DFT results

CaNi6Sb4 (P-6m2) | r²SCAN | n(Ni 3d) per atom summed over filled states 9.0 | occupied Ni 3d band center relative to the Fermi level -1.95 eV | n(Sb 5s) per atom summed over filled states 1.6 | occupied Sb 5s band center relative to the Fermi level -10.47 eV | n(Sb 5p) per atom summed over filled states 3.8 | occupied Sb 5p band center relative to the Fermi level -4.25 eV
NiAs2F12 (P-1, triclinic) | r2SCAN+U+rVV10 | n(Ni 3d) per atom summed over filled states 8.1 | occupied Ni 3d band centre relative to the VBM -1.44 eV | n(As 4s) per atom summed over filled states 0.6 | occupied As 4s band centre relative to the VBM -9.02 eV | n(As 4p) per atom summed over filled states 0.9 | occupied As 4p band centre relative to the VBM -5.12 eV